Computed values

compound	symmetry	theory	remark	result
Pr7GaNb8O32	C2	r²SCAN	4f moments left out	magnetic moment 0.00 μB per atom
RuScSi	P6̄2m	r2SCAN+rVV10	-	magnetic moment 0.00 μB per atom
AlHg₂CuSe₄	I4̄	HSE	-	magnetic moment 0.00 μB per atom
Ti₄LiN₅(201) surface	C2/m	r²SCAN	-	work function 2.87 eV